{"compound": "Ru growth on Ru(101̄5) by thermal ALD with EBBDRu followed by CH₃OH", "system": "doses: 10 Pa for 2 s then 100 Pa for 10 s, with 5 s purges, PhEt: ethylbenzene", "method": "a mean-field microkinetic model on optB88-vdW//rev-vdW-DF2 (worse than guessing on published processes)", "remark": "this model missed its lab check; every site acts as a step edge in the model; the precursor already loosens a ligand as it lands; the model has no sink for the precursor's carbon, so any that stays limits growth; no growth of Ru, with solid C favoured; that may be false, as this functional puts deposition too far uphill", "net growth per cycle of ruthenium at a deposition temperature of 100 °C [atoms/nm²]": 0.00, "net growth per cycle of ruthenium at a deposition temperature of 200 °C [atoms/nm²]": 0.00, "net growth per cycle of ruthenium at a deposition temperature of 300 °C [atoms/nm²]": 0.00, "net growth per cycle of ruthenium at a deposition temperature of 400 °C [atoms/nm²]": 0.00}
{"compound": "Mo₂C", "space_group": "Pbcn", "system": "Mo-site Ru, rich conditions defined by equilibrium with the elemental solids or by vacancy formation energies falling to zero, other intermetallic or compound phases disregarded", "method": "DFT (r2SCAN)", "remark": "not checked against measurements", "heat of solution of bulk ruthenium at the Mo-rich limit [eV]": 0.83, "heat of solution of bulk ruthenium at the C-rich limit [eV]": 0.57}
{"compound": "Si–N bond rupture upon H₂SO₄ attack on the silicon nitride model compound Si(OH)₃-NH₂ in aqueous media", "system": "extra explicit H2O: 3, etchant: 1 mol/L, preassociated, mechanism: associative", "method": "ωB97M-V/SMD//B3LYP-D4", "remark": "this method missed its lab check; ωB97M-V's Si-N barriers are far below those from measured etch rates", "maximum Gibbs energy rise from the reactants or any minimum to a later transition state at 25 °C [kJ mol⁻¹]": 26.8, "base-10 logarithm of the per-bond Eyring rate in s⁻¹ at 25 °C and a pre-associated etchant concentration of 1 mol L⁻¹": 8.1}
{"compound": "the gas-phase reaction Cu(hfac)2(PMe3) → Cu(hfac)2 + PMe3", "system": "hfac: hexafluoroacetylacetonato", "method": "PBE0-D3(BJ)", "r(Cu-P), leaving ligand, reactant geometry [angstrom]": 2.303, "summed Wiberg-Mayer bond order to the departing ligand": 0.44, "k_rel (relaxed force constant) of the bond undergoing dissociation [N/m]": 105, "sum of Bader atomic charges over the leaving ligand in the reactant [e]": 0.35, "vertical bond dissociation energy, electronic energy only [kJ mol⁻¹]": 190}
{"compound": "Na₂Li₅Sn₄", "space_group": "R3̄m", "system": "r2SCAN-optimized geometry", "method": "r²SCAN+SOC", "a-axis ρ₀λ figure of merit in the constant-mean-free-path approximation [×10⁻¹⁶ Ω m²]": 25.1, "ρ₀λ product along c (constant mean free path approximation) [×10⁻¹⁶ Ω m²]": 542, "resistivity × mean free path (constant MFP, based on direction-averaged conductivity) [×10⁻¹⁶ Ω m²]": 36.7}
{"compound": "the asymmetric 52.2° grain boundary (3 -4 0)/(2 -11 10) (Σ75) in fcc Ag", "method": "DFT (r2SCAN)", "remark": "not checked against measurements; a lower structure may exist; sensitive to the k-points; may depend on the cell's size", "grain-boundary energy γ_GB [J/m^2]": 0.54}
{"compound": "N atom transfer from adsorbed CCN to the Si-terminated NbSi₂(101̄2) surface, leaving C2*", "method": "optB88-vdW//rev-vdW-DF2", "remark": "not checked against measurements; the surface itself rearranges", "ΔE_rxn (species adsorbed separately) [eV]": -0.14}
{"compound": "NO on clean Ge(100)-p(2×2) with buckled dimers", "system": "intact molecule, surface coverage 0.78 nm^-2", "method": "RPBE-D3//r²SCAN+rVV10", "remark": "the same calculation in r2SCAN+rVV10 missed its lab check", "adsorption energy, negative when adsorption is favourable [eV]": -0.71}
{"compound": "Sc(CH₃)Cl₂(ads) on Al₃Sc(111) with Al/Sc termination", "method": "optB88-vdW//rev-vdW-DF2", "remark": "the same calculation in rev-vdW-DF2 missed its lab check", "ΔE_form (ref. Sc(s), CH₄(g), HCl(g), H₂(g)) [eV]": -4.93}
{"compound": "Ni at the Σ9 (114)[1-10] symmetric tilt grain boundary in bcc W", "system": "one solute atom per 0.85 nm²", "method": "DFT (r2SCAN)", "remark": "only its sign was checked against measurements", "ΔW_sep per solute atom (Rice-Wang), as-cleaved solute site, negative for embrittlement [eV]": -0.48, "solute-induced change in work of separation, without solute migration to a more stable surface site [J/m^2]": -0.09}
{"compound": "RuSi", "space_group": "Pm3̄m", "system": "S in an interstitial position, energetically preferred site, S with 2 Si and 4 Ru neighbors", "method": "DFT (r2SCAN)", "S vibrational energy ħω (lowest of three modes, frozen host lattice) [meV]": 39, "ħω_2 of S in the frozen host (ω_1 ≤ ω_2 ≤ ω_3) [meV]": 55, "ħω_max of the three S modes (fixed host) [meV]": 58}
{"compound": "gas-phase reaction [AlH2Cl]2 → 2 AlH2Cl", "method": "ωB97M(2)//PBE0-D3(BJ)", "remark": "not checked against measurements", "ΔH_diss(298 K) [kJ mol⁻¹]": 122.7}
{"compound": "amorphous Al2O3 with 7.2 OH per nm²", "system": "O atom (bonded to H and C; accepting an H bond from O, donating an H bond to O) of intact adsorbed tBuCOOH, coverage 0.90 per nm²", "method": "r²SCAN ΔSCF on r²SCAN+rVV10 geometries", "remark": "one small patch, and a learned potential made the glass; the surface is metastable, as it has a lower form", "E_B(O 1s) (adsorbate-free surface E_vac = 0, calibrated to one experimental line) [eV]": 539.14, "ΔE_B(O 1s) relative to the substrate line [eV]": 3.11, "initial-state part of BE(O 1s) − BE(substrate O 1s) [eV]": 2.63, "final-state component of the O 1s CLS (referenced to the substrate line) [eV]": 0.48}
{"compound": "the gas-phase reaction BH2OCH(CH2N(CH3)2)(CH3) → CH3N(CH3)CH2CHCH2 + BH2OH", "method": "PBE0-D3(BJ)", "remark": "not checked against measurements", "Δ_rH(298 K) [kJ mol⁻¹]": 124.7, "entropy change of the reaction at 298 K and 1 bar [J/(mol K)]": 205}
{"compound": "rutile GeO₂", "space_group": "P4₂/mnm", "system": "Ge vacancy, q = -4, defect density 1×10²⁰ cm⁻³, RTA at 300 K, without phonon-carrier scattering", "method": "HSE06 (partly with r²SCAN force constants) + T-matrix and Boltzmann transport", "remark": "the same calculation in r2SCAN missed its lab check on dopants that give free carriers; the defect's scattering is probably a little low; the change in the bonds probably reaches beyond the atoms calculated; a lower structure may have been missed; this charge state may not be the stable one", "frequency up to which the spectral thermal conductivity integrates to 50% of κ_lat [THz]": 3.1, "phonon mean-free-path threshold below which 50% of heat conduction occurs [nm]": 75}
{"compound": "symmetric tilt grain boundary on the (116) plane about the [11̄0] axis in WSi₂ (C11b structure)", "method": "DFT (PBEsol)", "remark": "not checked against measurements", "grain-boundary energy, γ_GB [J/m^2]": 1.192}
{"compound": "non-crystalline In-Zn oxide of metal composition In:Zn = 1:3", "system": "O atom (bonded to 2 In and 2 Zn; 3.28 Å from the defect) at an O vacancy (charge 0; the missing O was bonded to 1 In and 3 Zn; nearest metals Zn at 1.6 Å, Zn at 1.8 Å, In at 1.9 Å, Zn at 3.1 Å and Zn at 3.2 Å)", "method": "LAK on r²SCAN geometries", "remark": "such values missed their lab check; a learned potential made the glass; it may ionize in a larger cell", "nuclear quadrupole coupling constant C_Q of ¹⁷O [MHz]": 2.63}
{"compound": "an O vacancy near the interface of amorphous Hf0.5Zr0.5O2 on amorphous SiO2", "system": "0.3 Å into the amorphous Hf0.5Zr0.5O2 from interface 1, total charge +1, reaction: H in the O vacancy → the vacancy + H on a nearby anion", "method": "r²SCAN + transition-state theory with a kT/h prefactor", "remark": "one path at one site in one model; not checked against measurements", "log10(k_f/s⁻¹) with zero-point energy correction at 125 °C": -13.9, "log10(k_f/s⁻¹) with zero-point energy correction at 400 °C": -2.7}
{"compound": "precursor complex for gas-phase conversion of WF₆ and Si(NH₂)₄ into W(NH₂)F₅ and SiF(NH₂)₃", "system": "singlet; second reactant: a molecular model of an amino group; surface modeled: silicon nitride", "method": "ωB97X-D3(BJ)", "separation of the silicon and fluorine atoms between which the reaction forms a bond [angstrom]": 2.87, "Mayer bond order for the silicon–fluorine bond established in the course of the reaction": 0.03}
{"compound": "cubic zinc-blende Al₀.₇₅Sc₀.₂₅N with 4.17% of the cations substituted by Gd", "system": "fully relaxed, single Al₃₄Sc₁₂Gd₂N₄₈ SQS", "method": "HSE06 on r²SCAN+rVV10 geometries", "remark": "this method missed its lab check; 4f levels left out", "theoretical VBM–CBM gap (counting any defect levels) [eV]": 3.88}
{"compound": "monolayer of SnTe isostructural with SnS", "system": "relaxed from an initially polar configuration at a biaxial strain of +1%", "method": "r²SCAN+rVV10", "remark": "not checked against measurements", "shortest Sn-Te bond distance (Sn coordination number 5) [angstrom]": 2.90, "longest Sn–Te bond distance at the 5-coordinate Sn site [angstrom]": 3.45}
{"compound": "wurtzite GaN", "system": "H in an interstitial position, charge state +1, free-carrier scattering neglected, defect concentration 1 × 10²⁰ cm⁻³, directionally averaged", "method": "PBEsol (partly with r²SCAN force constants) + T-matrix and Boltzmann transport", "remark": "the same calculation in r2SCAN missed its lab check on dopants that give free carriers; the defect's scattering is probably a little low; rough, as an atom is too loosely held to be harmonic", "lattice thermal conductivity at room temperature with defect scattering from force-constant changes only (defect mass neglected) [W m-1 K-1]": 90.7}
{"compound": "antipolar orthorhombic Pbca ZrO₂", "system": "-2% biaxial strain relative to the polar phase's (001) plane, lowest-energy orientation for this phase", "method": "HSE06 on r²SCAN+rVV10 geometries", "remark": "not checked against measurements", "relative energy (polar Pca2_1 film = 0) [meV per formula unit]": -32.7}
{"compound": "MoONCl adsorbed on Mo/N-terminated β-Mo2N(001)", "method": "optB88-vdW//rev-vdW-DF2", "remark": "the same calculation in rev-vdW-DF2 missed its lab check", "formation energy referenced to solid Mo and gas-phase HCl, NH₃, H₂O and H₂ [eV]": -2.98}
{"compound": "free pair of neutral antimony and barium atoms", "system": "zero of energy at infinitely separated atoms, lowest electronic state obtained", "method": "scalar-relativistic PBE0", "remark": "not checked against measurements", "interatomic potential energy U(r) at r = 0.8 Å [eV]": 785.3, "interatomic potential energy U(r) at r = 0.9 Å [eV]": 502.7, "interatomic potential energy U(r) at r = 1 Å [eV]": 326.2, "interatomic potential energy U(r) at r = 1.1 Å [eV]": 218.2, "interatomic potential energy U(r) at r = 1.2 Å [eV]": 149.8, "interatomic potential energy U(r) at r = 1.3 Å [eV]": 104.7}
{"compound": "Si-site As at the commensurate tetragonal MoSi₂(110)/TiN(111) heterointerface, Ti-terminated on the TiN side", "system": "substituting on the most open Si site, one solute atom per 0.71 nm², matched at 4:9 surface cells, rotated by 0.1°, TiN strained by 0.9% and 0.6%", "method": "DFT (r2SCAN)", "remark": "not checked against measurements; an idealized interface, with no sites tried inside the TiN", "E_seg relative to a substitutional site in bulk MoSi₂ (negative if bound) [eV]": -0.36}
{"compound": "Ca2MgPt2", "space_group": "Immm", "system": "r2SCAN structure, axes a < b < c", "method": "HSE06 + Boltzmann transport with a constant mean free path", "remark": "not checked against measurements", "transverse orbital magnetoresistance Δρ/ρ at Bλ = 100 T nm (averaged over three axes) [%]": 1.0, "transverse orbital magnetoresistance Δρ/ρ at Bλ = 1000 T nm (averaged over three axes) [%]": 29, "relative resistivity change from orbital motion in a longitudinal magnetic field, averaged over three axes at Bℓ = 100 T nm [%]": 0.48, "relative resistivity change from orbital motion in a longitudinal magnetic field, averaged over three axes at Bℓ = 1000 T nm [%]": 10}
{"compound": "amorphous In-Ga-Zn oxide (In:Ga:Zn = 3:1:1)", "system": "O atom (neighbours Zn at 1.96 Å (which has 4 O), Zn at 1.98 Å (5 O), Zn at 2.11 Å (4 O), In at 2.14 Å (5 O); 2.5 Å from the defect) at interstitial H (charge -1; as H on metal; nearest metals Ga at 1.7 Å, In at 1.8 Å, Zn at 2.7 Å, In at 3.2 Å and In at 3.3 Å)", "method": "LAK on r²SCAN geometries", "remark": "such values missed their lab check; a learned potential made the glass; usually not the lowest form at this charge", "nuclear quadrupole coupling constant C_Q of ¹⁷O [MHz]": -3.17, "EFG asymmetry parameter η": 0.23}
{"compound": "melt-quenched amorphous InGaZnO₄ (quench rate 3 K/ps)", "system": "O atom (bonded to 1 In and 2 Ga; 3.26 Å from the defect) at an O vacancy (charge +2; the missing O was bonded to 1 In, 1 Ga and 2 Zn; nearest metals Zn at 2.1 Å, In at 2.2 Å, Zn at 2.3 Å, Ga at 2.6 Å and Ga at 3.6 Å)", "method": "DFT (r2SCAN)", "remark": "not checked against measurements; a learned potential made the glass; includes a lasting rearrangement of the glass; without the cell's charged background, about 0.2 eV higher per unit of positive charge; with the core hole its sign may differ", "initial-state O 1s core-level binding energy shift relative to the O average in the defect-free film [eV]": 0.00, "initial-state O 1s core-level shift (CLS) from the same atom's binding energy in the pristine structure [eV]": -0.37}
{"compound": "CH₂C(O)O(a) → CHC(O)O(a) + H(a) on the Ir(111) facet", "method": "harmonic transition-state theory on RPBE//rev-vdW-DF2", "log10 k_fwd (s⁻¹) at 200 °C": 10.0, "log10 k_fwd (s⁻¹) at 300 °C": 10.6, "log10 k_fwd (s⁻¹) at 400 °C": 11.1, "lg(k_rev/s⁻¹) at 300 °C, site-normalised, unit coverages": 8.3}
{"compound": "CdI2-type HfS₂", "system": "P in an interstitial position, each chemical potential set to the energy per atom of the pure element", "method": "hybrid DFT (HSE06)", "remark": "a lower state may be missing; the guest may have taken a host atom's site; not checked against measurements", "formation energy with the Fermi level at midgap [eV]": 1.21, "equilibrium charge state for a mid-gap Fermi level [e]": 3, "formation energy at the VBM for charge state +3 [eV]": -1.55}
{"compound": "Nb5N6", "space_group": "P63/mcm", "system": "r2SCAN structure", "method": "HSE06 + Boltzmann transport with a constant mean free path", "remark": "not checked against measurements", "transverse orbital magnetoresistance Δρ/ρ at Bλ = 100 T nm (averaged over three axes) [%]": 2.2, "transverse orbital magnetoresistance Δρ/ρ at Bλ = 1000 T nm (averaged over three axes) [%]": 42, "relative resistivity change from orbital motion in a longitudinal magnetic field, averaged over three axes at Bℓ = 100 T nm [%]": 0.94, "relative resistivity change from orbital motion in a longitudinal magnetic field, averaged over three axes at Bℓ = 1000 T nm [%]": 17}